DFT results

formula; case; functional; remark; Ea,overall (largest rise from any state to a later one, incl. desorption) [eV]
(0001) surface of fluorinated α-Al2O3, 15.3 F atoms/nm²; ligand transfer F* + Zn(CH3)2 → CH3* + ZnF(CH3), which hands CH3 to a top Al atom (originally bonded to 3 O and 3 F), 1.37 nm^2 surface supercell; r2SCAN+rVV10; "this method missed its lab check on barriers; a surface atom is also pulled from its site; the product has a lower form"; 3.49